First-principles data

single Ir atom adsorbed on Ir(211) with 5.5 preadsorbed F atoms per nm², 1.09 nm² surface supercell / rev-vdW-DF2 (remark: an adsorbed state may be short-lived) / nearest-neighbour distance from adsorbate Ir to surface Ir 2.54 Å
the gas-phase dissociation V(vinyl)Cl3 → V(vinyl)Cl2 + Cl / CCSD(T)//ωB97X-D3(BJ) (remark: not checked against measurements; some of this molecule's thresholds have a large triples correction) / bond dissociation energy at 0 K 3.37 eV
two-atom system of uncharged Sb and Hg in free space, state: lowest found, ratio: interaction energy / unscreened nuclear repulsion energy / scalar-relativistic r2SCAN (remark: not checked against measurements) / screening function of the repulsive pair potential at 2.6 Å 4.68e-06 / screening function of the repulsive pair potential at 2.8 Å -5.04e-06 / screening function of the repulsive pair potential at 3 Å -8.05e-06
amorphous Ga2O3, O atom (bonded to 3 Ga at 1.82 to 1.99 Å), defect-free, quenched sample 2 / LAK on r2SCAN geometries (remark: such values missed their lab check; a learned potential made the glass) / ¹⁷O C_Q 4.65 MHz
cubic titanium mononitride (space group Fm-3m), one-dimensional strain normal to (111), laterally clamped / r2SCAN (remark: past the first instability in r2SCAN) / energy relative to the unstrained structure at 15% tensile strain 299.7 meV per atom / energy relative to the unstrained structure at 18% tensile strain 416.3 meV per atom / energy relative to the unstrained structure at 21% tensile strain 547.0 meV per atom / energy relative to the unstrained structure at 24% tensile strain 689.6 meV per atom / energy relative to the unstrained structure at 27% tensile strain 842.6 meV per atom / energy relative to the unstrained structure at 30% tensile strain 1004.2 meV per atom
(111)-oriented Si surface capped with H atoms, reaction Si3H8(g) + H* → Si2H5* + SiH4(g) (exchange with a surface group; the molecule's Si atom gives one of its own H atoms to the leaving group, and takes the surface's) at a surface Si atom, 1.15 nm² surface cell / HSE06-D3(BJ)//r2SCAN+rVV10 (remark: its k-points omit Γ, so the gap may be too wide) / calculated band gap of the thin slab before the reaction step (surface states included) 1.68 eV / E_HOMO (slab, vs. vacuum, before reaction) -5.24 eV / slab LUMO energy relative to vacuum before the reaction step -3.56 eV / calculated energy gap of the reacted thin slab including surface states once any gaseous product has left 1.68 eV / slab HOMO energy vs. vacuum after reaction (any gas-phase product removed) -5.23 eV / slab LUMO energy relative to vacuum after the reaction step (any gaseous product removed) -3.55 eV
gas-phase ion-pair process e⁻ + CoO(OH) → CoO⁺ + OH⁻ + e⁻ / ωB97M-V//ωB97X-D3(BJ) (remark: not checked against measurements) / thermochemical reaction threshold ΔE(0 K) 10.80 eV
(0001)-oriented β-Si3N4 with 6.0 NH2 and 6.0 NH surface species per nm², band of the N-H stretch of weakly hydrogen-bonded NH bonded to two Si (one mode per cell) at the reacting site after the step N-MoF5* + NH3 → N-MoF4(NH2)* + HF (earlier: MoF6 binds at N-H and loses F as HF; one surface proton had also moved), 1.5 nm² supercell / r2SCAN+rVV10 (remark: the product may have lower forms) / bond length averaged over the stretching bonds 1.018 Å / Cartesian interatomic force constant along the bond 39.6 eV/Å² / dHB(H···F) 2.25 Å